Simulation summary

rev-vdW-DF2 run on surface reaction of acac ligands with adsorbed NH₃ to adsorbed Hacac and NH₂ on Mo(110), Hacac: acetylacetone (enol), acac: acetylacetonate (remark: the barrier may be too low, as DFT didn't follow the whole path) finished: transition-state N–H bond length for the bond being broken = 1.49 Å, TS O···H distance (bond formation) = 1.10 Å, modulus of the imaginary harmonic frequency of the transition structure on a rigid slab = 416 cm^-1, net adsorbate charge at the transition state from Bader analysis = -1.77 e, zero-point vibrational energy correction to the forward reaction barrier = -0.11 eV
rev-vdW-DF2 run on Ta(CH₃O)₃(NH₂)* → Ta(CH₃O)₃(NH)* + H* on the N-terminated ε-TaN(10-11) surface (remark: a stray imaginary mode, so a lower structure may lie near) finished: transition-state N–H bond length for the bond being broken = 1.39 Å, modulus of the imaginary harmonic frequency of the transition structure on a rigid slab = 1420 cm^-1, net adsorbate charge at the transition state from Bader analysis = -0.41 e, zero-point vibrational energy correction to the forward reaction barrier = -0.16 eV